DFT results

| compound | space group | system | theory | remark | result |
|---|---|---|---|---|---|
| Co6Cr8PdPt | P2/m | at the lattice parameters of Ti8Co6PdPt | r2SCAN meta-GGA | - | longitudinal speed of sound in a polycrystal 4.549 km/s; transverse speed of sound in a polycrystal 2.666 km/s; elastic Debye temperature 365.0 K |
| AsCuFSr | P4/nmm | - | PET-MAD-S 1.6 (machine-learned potential) | - | elastic constant C44 39.90 GPa; Poisson's ratio (Hill average) 0.322; longitudinal speed of sound in a polycrystal 4.359 km/s; transverse speed of sound in a polycrystal 2.233 km/s; elastic Debye temperature 283.3 K |
| KN2V | Fd-3m | - | DFT (PBEsol) | - | lowest optical phonon at the zone centre (negative if imaginary) -155.0 cm⁻¹; birefringence (extraordinary less ordinary index) 0.000 |
| C3Se2 | Cmce | - | TASK | - | computed band gap 1.8 eV |
| BiIrNiSbSr | P4/nmm | - | SCAN | doubtful: it includes the strain energy of another functional's geometry | formation energy -0.4 eV/atom |
| AlTa5 | Cmmm | +2.25% [010] uniaxial strain, lateral dimensions fixed | DFT-LDA | - | density of states within about 0.2 eV of the Fermi level 0.988 states/eV per atom |
| BGa2InN4 | R3m | - | optB88-vdW | - | formation energy -0.3 eV/atom |
| Cd2SnGeP4 | Aem2 | - | DFT (PBEsol) | - | volume 24 Å³/atom |
| C4Cu2KRb | P-4m2 | under 4 GPa pressure | HSE06 hybrid DFT | - | volume 20 Å³/atom |
| AlFe6GaSi4 | P6/mmm | - | r2SCAN meta-GGA | - | density of states within about 0.4 eV of the Fermi level 0.436 states/eV per atom; spin polarisation near the Fermi level -29.69 %; shear modulus (Hill average) 102.2 GPa; Young's modulus (Hill average) 249.8 GPa; elastic constant C11 323.4 GPa; elastic constant C12 86.80 GPa |
| Ag2AlAuSc4 | R-3m | at the lattice parameters of Sc4AuAg2In | BEEF-vdW | - | density of states within about 0.2 eV of the Fermi level 0.945 states/eV per atom |
| HfNb3O8 | R-3m | - | r2SCAN meta-GGA | - | lattice constant a 3.583 Å; lattice constant c 33.55 Å; density 7.815 g/cm³; mean distance to the nearest neighbour 2.132 Å; shortest distance from Hf to its first shell of neighbours 2.175 Å; longest distance from Hf to its first shell of neighbours 2.193 Å |
| CaPtSb2 | P4/nmm | on the lattice of CaNiSb2 | HSE06 hybrid DFT | - | computed band gap 0.0 eV |
| InSeCl7 | P1 | - | PET-MAD-S 1.6+D3(BJ) (machine-learned potential) | - | bulk modulus 11 GPa |
| NO2Tl | P3121 | (0001) biaxial strain, ε∥ = +2.4%, ε⊥ = 0 | SG4 | doubtful | hole mass (harmonic mean over directions) 1.798 m_e |
| PbTe5Zn4 | R-3m | - | r2SCAN meta-GGA | - | lattice constant a 4.141 Å; lattice constant c 51.41 Å; density 7.220 g/cm³; mean distance to the nearest neighbour 2.901 Å; shortest distance from Pb to its first shell of neighbours 3.182 Å; longest distance from Pb to its first shell of neighbours 3.182 Å |